| formula | symmetry | case | method | remark | result |
|---|---|---|---|---|---|
| rhombohedral K$_{2}$BaMo$_{2}$O$_{8}$ | R$\bar{3}$m | CB electrons | HSE06 + SOC | - | Seebeck coefficient (1e+18 cm⁻³ doping, 600 K) -783 μV/K; Seebeck coefficient (1e+19 cm⁻³ doping, 600 K) -585 μV/K; Seebeck coefficient (1e+20 cm⁻³ doping, 600 K) -387 μV/K; Seebeck coefficient (1e+21 cm⁻³ doping, 600 K) -192 μV/K |
| rhombohedral La$_{3}$ScO$_{6}$ | R$\bar{3}$ | CB electrons | r²SCAN + SOC | - | Seebeck coefficient (1e+18 cm⁻³ doping, 600 K) -672 μV/K; Seebeck coefficient (1e+19 cm⁻³ doping, 600 K) -475 μV/K; Seebeck coefficient (1e+20 cm⁻³ doping, 600 K) -293 μV/K; Seebeck coefficient (1e+21 cm⁻³ doping, 600 K) -160 μV/K |
| B1 PbTe | - | holes | r²SCAN + SOC | The undoped crystal's own electrons and holes change the coefficient by 10 μV/K or more up to 10¹⁸ per cm³ at 300 K, up to 10¹⁹ at 600 K and up to 10²⁰ at 900 K, and the second set's often at heavier doping and lower temperature too. Those values hang on the gap, and on giving electrons and holes the same relaxation time. r2SCAN usually makes a gap too narrow. HSE06 gives these bands a gap of 0.20 eV | Seebeck coefficient (1e+18 cm⁻³ doping, 600 K) 21 μV/K; Seebeck coefficient (1e+19 cm⁻³ doping, 600 K) 244 μV/K; Seebeck coefficient (1e+20 cm⁻³ doping, 600 K) 229 μV/K; Seebeck coefficient (1e+21 cm⁻³ doping, 600 K) 102 μV/K |
| GaTaO4 | C2/m | holes | HSE06 + SOC | The holes are so heavy that they may hop rather than move in bands, which the calculation assumes | Seebeck coefficient (1e+18 cm⁻³ doping, 600 K) 856 μV/K; Seebeck coefficient (1e+19 cm⁻³ doping, 600 K) 658 μV/K; Seebeck coefficient (1e+20 cm⁻³ doping, 600 K) 459 μV/K; Seebeck coefficient (1e+21 cm⁻³ doping, 600 K) 260 μV/K |
| orthorhombic CaTiN$_{2}$ | Pmmn | CB electrons | r²SCAN + SOC | The undoped crystal's own electrons and holes change the coefficient by 10 μV/K or more up to 10¹⁸ per cm³ at 900 K, and the second set's often at heavier doping and lower temperature too. Those values hang on the gap, and on giving electrons and holes the same relaxation time. r2SCAN usually makes a gap too narrow. HSE06 gives these bands a gap of 1.84 eV | Seebeck coefficient (1e+18 cm⁻³ doping, 600 K) -533 μV/K; Seebeck coefficient (1e+19 cm⁻³ doping, 600 K) -335 μV/K; Seebeck coefficient (1e+20 cm⁻³ doping, 600 K) -140 μV/K |
| orthorhombic InAsSe | Pnma | CB electrons | HSE06 + SOC | - | Seebeck coefficient (1e+18 cm⁻³ doping, 600 K) -460 μV/K; Seebeck coefficient (1e+19 cm⁻³ doping, 600 K) -266 μV/K; Seebeck coefficient (1e+20 cm⁻³ doping, 600 K) -104 μV/K |
| monoclinic CaTe$_{2}$O$_{5}$ | P2$_{1}$/c | holes | HSE06 + SOC | - | Seebeck coefficient (1e+18 cm⁻³ doping, 600 K) 745 μV/K; Seebeck coefficient (1e+19 cm⁻³ doping, 600 K) 546 μV/K; Seebeck coefficient (1e+20 cm⁻³ doping, 600 K) 349 μV/K; Seebeck coefficient (1e+21 cm⁻³ doping, 600 K) 156 μV/K |
| triclinic CaHPO$_{4}$ | P1 | holes | r²SCAN + SOC | The holes are so heavy that they may hop rather than move in bands, which the calculation assumes | Seebeck coefficient (1e+18 cm⁻³ doping, 600 K) 785 μV/K; Seebeck coefficient (1e+19 cm⁻³ doping, 600 K) 587 μV/K; Seebeck coefficient (1e+20 cm⁻³ doping, 600 K) 388 μV/K; Seebeck coefficient (1e+21 cm⁻³ doping, 600 K) 186 μV/K |
| monoclinic Ca$_{3}$SiN$_{3}$F | C2/c | CB electrons | HSE06 + SOC | - | Seebeck coefficient (1e+18 cm⁻³ doping, 600 K) -488 μV/K; Seebeck coefficient (1e+19 cm⁻³ doping, 600 K) -293 μV/K; Seebeck coefficient (1e+20 cm⁻³ doping, 600 K) -119 μV/K |
| cubic Sr(NO$_{3}$)$_{2}$ | Pa$\bar{3}$ | CB electrons | r²SCAN + SOC | The electrons are so heavy that they may hop rather than move in bands, which the calculation assumes | Seebeck coefficient (1e+18 cm⁻³ doping, 600 K) -852 μV/K; Seebeck coefficient (1e+19 cm⁻³ doping, 600 K) -654 μV/K; Seebeck coefficient (1e+20 cm⁻³ doping, 600 K) -455 μV/K; Seebeck coefficient (1e+21 cm⁻³ doping, 600 K) -254 μV/K |
| BiInSeS2 | P21/m | holes | HSE06 + SOC | - | Seebeck coefficient (1e+18 cm⁻³ doping, 600 K) 748 μV/K; Seebeck coefficient (1e+19 cm⁻³ doping, 600 K) 550 μV/K; Seebeck coefficient (1e+20 cm⁻³ doping, 600 K) 352 μV/K; Seebeck coefficient (1e+21 cm⁻³ doping, 600 K) 156 μV/K |
| monoclinic Ru$_{2}$SbAs$_{3}$ | Pm | holes | HSE06 + SOC | - | Seebeck coefficient (1e+18 cm⁻³ doping, 600 K) 573 μV/K; Seebeck coefficient (1e+19 cm⁻³ doping, 600 K) 390 μV/K; Seebeck coefficient (1e+20 cm⁻³ doping, 600 K) 214 μV/K; Seebeck coefficient (1e+21 cm⁻³ doping, 600 K) 102 μV/K |
| NbAs2 | C2/m | holes | r²SCAN + SOC | The undoped crystal's own electrons and holes change the coefficient by 10 μV/K or more up to 10²⁰ per cm³ at 300 K, up to 10²¹ at 600 K and up to 10²¹ at 900 K, and the second set's often at heavier doping and lower temperature too. Those values, of which some even have their sign reversed, hang on the overlap, and on giving electrons and holes the same relaxation time. r2SCAN can close a real gap. HSE06 gives these bands no gap | Seebeck coefficient (1e+18 cm⁻³ doping, 600 K) -11 μV/K; Seebeck coefficient (1e+19 cm⁻³ doping, 600 K) -9 μV/K; Seebeck coefficient (1e+20 cm⁻³ doping, 600 K) 11 μV/K; Seebeck coefficient (1e+21 cm⁻³ doping, 600 K) 62 μV/K |
| monoclinic CaAg$_{2}$PdF$_{6}$ | C2/m | holes | HSE06 + SOC | The holes are so heavy that they may hop rather than move in bands, which the calculation assumes | Seebeck coefficient (1e+18 cm⁻³ doping, 600 K) 818 μV/K; Seebeck coefficient (1e+19 cm⁻³ doping, 600 K) 619 μV/K; Seebeck coefficient (1e+20 cm⁻³ doping, 600 K) 421 μV/K; Seebeck coefficient (1e+21 cm⁻³ doping, 600 K) 219 μV/K |
| orthorhombic Na$_{3}$RhH$_{6}$ | Pnma | holes | r²SCAN + SOC | The holes are so heavy that they may hop rather than move in bands, which the calculation assumes | Seebeck coefficient (1e+18 cm⁻³ doping, 600 K) 854 μV/K; Seebeck coefficient (1e+19 cm⁻³ doping, 600 K) 657 μV/K; Seebeck coefficient (1e+20 cm⁻³ doping, 600 K) 458 μV/K; Seebeck coefficient (1e+21 cm⁻³ doping, 600 K) 258 μV/K |
| tetragonal Ba$_{3}$TiS$_{5}$ | I4/mcm | holes | r²SCAN + SOC | - | Seebeck coefficient (1e+18 cm⁻³ doping, 600 K) 630 μV/K; Seebeck coefficient (1e+19 cm⁻³ doping, 600 K) 434 μV/K; Seebeck coefficient (1e+20 cm⁻³ doping, 600 K) 251 μV/K; Seebeck coefficient (1e+21 cm⁻³ doping, 600 K) 110 μV/K |
| tetragonal Li$_{2}$PdF$_{6}$ | P4$_{2}$/mnm | CB electrons | HSE06 + SOC | - | Seebeck coefficient (1e+18 cm⁻³ doping, 600 K) -832 μV/K; Seebeck coefficient (1e+19 cm⁻³ doping, 600 K) -633 μV/K; Seebeck coefficient (1e+20 cm⁻³ doping, 600 K) -435 μV/K; Seebeck coefficient (1e+21 cm⁻³ doping, 600 K) -233 μV/K |
| monoclinic YAgSn$_{2}$Se$_{4}$ | P2/m | CB electrons | HSE06 + SOC | - | Seebeck coefficient (1e+18 cm⁻³ doping, 600 K) -583 μV/K; Seebeck coefficient (1e+19 cm⁻³ doping, 600 K) -390 μV/K; Seebeck coefficient (1e+20 cm⁻³ doping, 600 K) -224 μV/K; Seebeck coefficient (1e+21 cm⁻³ doping, 600 K) -98 μV/K |
| monoclinic LiB$_{2}$N$_{2}$H$_{11}$ | P2$_{1}$/c | CB electrons | r²SCAN + SOC | - | Seebeck coefficient (1e+18 cm⁻³ doping, 600 K) -710 μV/K; Seebeck coefficient (1e+19 cm⁻³ doping, 600 K) -512 μV/K; Seebeck coefficient (1e+20 cm⁻³ doping, 600 K) -315 μV/K; Seebeck coefficient (1e+21 cm⁻³ doping, 600 K) -128 μV/K |
| orthorhombic Ca$_{4}$NF$_{5}$ | Immm | CB electrons | HSE06 + SOC | - | Seebeck coefficient (1e+18 cm⁻³ doping, 600 K) -503 μV/K; Seebeck coefficient (1e+19 cm⁻³ doping, 600 K) -307 μV/K; Seebeck coefficient (1e+20 cm⁻³ doping, 600 K) -131 μV/K |
| orthorhombic GaAl$_{4}$Sb$_{5}$ | Imm2 | holes | HSE06 + SOC | - | Seebeck coefficient (1e+18 cm⁻³ doping, 600 K) 521 μV/K; Seebeck coefficient (1e+19 cm⁻³ doping, 600 K) 326 μV/K; Seebeck coefficient (1e+20 cm⁻³ doping, 600 K) 150 μV/K; Seebeck coefficient (1e+21 cm⁻³ doping, 600 K) 52 μV/K |
| tetragonal CdIn$_{2}$SiAs$_{4}$ | I$\bar{4}$2m | holes | r²SCAN + SOC | The undoped crystal's own electrons and holes change the coefficient by 10 μV/K or more up to 10¹⁹ per cm³ at 900 K, and the second set's often at heavier doping and lower temperature too. Those values hang on the gap, and on giving electrons and holes the same relaxation time. r2SCAN usually makes a gap too narrow. HSE06 gives these bands a gap of 0.94 eV | Seebeck coefficient (1e+18 cm⁻³ doping, 600 K) 592 μV/K; Seebeck coefficient (1e+19 cm⁻³ doping, 600 K) 401 μV/K; Seebeck coefficient (1e+20 cm⁻³ doping, 600 K) 220 μV/K; Seebeck coefficient (1e+21 cm⁻³ doping, 600 K) 91 μV/K |
| orthorhombic Cu$_{2}$O | Imma | holes | r²SCAN + SOC | The undoped crystal's own electrons and holes change the coefficient by 10 μV/K or more up to 10²⁰ per cm³ at 300 K, up to 10²¹ at 600 K and up to 10²¹ at 900 K, and the second set's often at heavier doping and lower temperature too. Those values, of which some even have their sign reversed, hang on the overlap, and on giving electrons and holes the same relaxation time. r2SCAN can close a real gap. HSE06 gives these bands a gap of 0.80 eV | Seebeck coefficient (1e+18 cm⁻³ doping, 600 K) -63 μV/K; Seebeck coefficient (1e+19 cm⁻³ doping, 600 K) -57 μV/K; Seebeck coefficient (1e+20 cm⁻³ doping, 600 K) 41 μV/K; Seebeck coefficient (1e+21 cm⁻³ doping, 600 K) 195 μV/K |
| trigonal CaMgZnF$_{6}$ | P$\bar{3}$1c | holes | r²SCAN + SOC | The holes are so heavy that they may hop rather than move in bands, which the calculation assumes | Seebeck coefficient (1e+18 cm⁻³ doping, 600 K) 884 μV/K; Seebeck coefficient (1e+19 cm⁻³ doping, 600 K) 686 μV/K; Seebeck coefficient (1e+20 cm⁻³ doping, 600 K) 487 μV/K; Seebeck coefficient (1e+21 cm⁻³ doping, 600 K) 288 μV/K |
| trigonal AgScP$_{2}$S$_{6}$ | P$\bar{3}$1c | holes | r²SCAN + SOC | - | Seebeck coefficient (1e+18 cm⁻³ doping, 600 K) 804 μV/K; Seebeck coefficient (1e+19 cm⁻³ doping, 600 K) 606 μV/K; Seebeck coefficient (1e+20 cm⁻³ doping, 600 K) 408 μV/K; Seebeck coefficient (1e+21 cm⁻³ doping, 600 K) 211 μV/K |
| monoclinic SrLaAlS$_{4}$ | P2$_{1}$/m | holes | HSE06 + SOC | - | Seebeck coefficient (1e+18 cm⁻³ doping, 600 K) 630 μV/K; Seebeck coefficient (1e+19 cm⁻³ doping, 600 K) 432 μV/K; Seebeck coefficient (1e+20 cm⁻³ doping, 600 K) 238 μV/K; Seebeck coefficient (1e+21 cm⁻³ doping, 600 K) 64 μV/K |
| rhombohedral BaGa$_{2}$As$_{2}$O$_{7}$ | R32 | holes | r²SCAN + SOC | - | Seebeck coefficient (1e+18 cm⁻³ doping, 600 K) 833 μV/K; Seebeck coefficient (1e+19 cm⁻³ doping, 600 K) 635 μV/K; Seebeck coefficient (1e+20 cm⁻³ doping, 600 K) 436 μV/K; Seebeck coefficient (1e+21 cm⁻³ doping, 600 K) 240 μV/K |
| tetragonal MgCdSi$_{2}$P$_{4}$ | I$\bar{4}$ | holes | r²SCAN + SOC | - | Seebeck coefficient (1e+18 cm⁻³ doping, 600 K) 729 μV/K; Seebeck coefficient (1e+19 cm⁻³ doping, 600 K) 532 μV/K; Seebeck coefficient (1e+20 cm⁻³ doping, 600 K) 340 μV/K; Seebeck coefficient (1e+21 cm⁻³ doping, 600 K) 162 μV/K |
| tetragonal Ba$_{4}$BiAsO | I4mm | holes | HSE06 + SOC | - | Seebeck coefficient (1e+18 cm⁻³ doping, 600 K) 459 μV/K; Seebeck coefficient (1e+19 cm⁻³ doping, 600 K) 267 μV/K; Seebeck coefficient (1e+20 cm⁻³ doping, 600 K) 107 μV/K; Seebeck coefficient (1e+21 cm⁻³ doping, 600 K) 38 μV/K |
| hexagonal WSi2 | P6222 | holes | r²SCAN + SOC | The undoped crystal's own electrons and holes change the coefficient by 10 μV/K or more up to 10¹⁹ per cm³ at 300 K, up to 10²⁰ at 600 K and up to 10²⁰ at 900 K, and the second set's often at heavier doping and lower temperature too. Those values, of which some even have their sign reversed, hang on the gap, and on giving electrons and holes the same relaxation time. HSE06 gives these bands a gap of 0.41 eV | Seebeck coefficient (1e+18 cm⁻³ doping, 600 K) -6 μV/K; Seebeck coefficient (1e+19 cm⁻³ doping, 600 K) 38 μV/K; Seebeck coefficient (1e+20 cm⁻³ doping, 600 K) 176 μV/K; Seebeck coefficient (1e+21 cm⁻³ doping, 600 K) 87 μV/K |
| monoclinic SrB$_{2}$S$_{4}$ | P2$_{1}$/c | CB electrons | r²SCAN + SOC | - | Seebeck coefficient (1e+18 cm⁻³ doping, 600 K) -704 μV/K; Seebeck coefficient (1e+19 cm⁻³ doping, 600 K) -506 μV/K; Seebeck coefficient (1e+20 cm⁻³ doping, 600 K) -311 μV/K; Seebeck coefficient (1e+21 cm⁻³ doping, 600 K) -129 μV/K |
| triclinic Ag$_{6}$SeSF$_{2}$ | P1 | holes | HSE06 + SOC | - | Seebeck coefficient (1e+18 cm⁻³ doping, 600 K) 638 μV/K; Seebeck coefficient (1e+19 cm⁻³ doping, 600 K) 440 μV/K; Seebeck coefficient (1e+20 cm⁻³ doping, 600 K) 245 μV/K; Seebeck coefficient (1e+21 cm⁻³ doping, 600 K) 74 μV/K |